DFT results

Calculations on the (041) face of B6Dy2Ru (space group Pbam, No. 55) (B-terminated, with 2 B beneath) with DFT (r2SCAN) yield a direction-averaged surface stress (tensile positive) of 2.7 N/m.

With DFT (r2SCAN), we obtain for the (010) surface of Nb6O (space group C2/m) (ending in half a plane of Nb2O over 2 Nb) a direction-averaged surface stress (tensile positive) of 3.0 N/m.

With DFT (r2SCAN), we obtain for the (001) face of SiY (space group Pnma, No. 62) (SiY-terminated, with SiY beneath) a direction-averaged surface stress (tensile positive) of 0.3 N/m.

Calculations on the (001) face of MnPZr (space group Pnma, No. 62) (Zr-terminated, with P beneath) with DFT (r2SCAN) yield a direction-averaged surface stress (tensile positive) of 0.9 N/m.

Calculations on the (130) face of CGeV3 (space group Cmcm, No. 63) (Ge-terminated, with 3 V beneath) with DFT (r2SCAN) yield a direction-averaged surface stress (tensile positive) of 2.8 N/m.

With DFT (r2SCAN), we obtain for the (10-10) face of B8 AlP (P-terminated, with 2 Al beneath) a direction-averaged surface stress (tensile positive) of 1.0 N/m.

Calculations on the (210) face of Ga2MgRu2 (space group P4/mbm, No. 127) (terminated by half a plane of Mg, with Ga beneath) with DFT (r2SCAN) yield a direction-averaged surface stress (tensile positive) of 2.3 N/m.

With DFT (r2SCAN), we obtain for the (100) face of Ca3O7Ti2 (space group Cmc21, No. 36) (O-terminated, with Ca beneath) a direction-averaged surface stress (tensile positive) of 0.8 N/m.